Computed values

At the r²SCAN+rVV10 level, low-temperature GeS2 [Fdd2, No. 43] (for T = 600 K) shows a median free path (heat carriers) of 2.3 nm, a median speed (heat carriers) of 1.5 km/s and a median lifetime (heat carriers) of 1.6 ps.